Computed values

Sn3Ge3N8 [R-3m] by r²SCAN (remark: without LO-TO splitting) => highest Γ-point phonon frequency 818 cm⁻¹
Cs2SeCl4Br2 [I4/mmm], -3% (001) biaxial strain by r²SCAN (remark: without LO-TO splitting) => highest Γ-point phonon frequency 263 cm⁻¹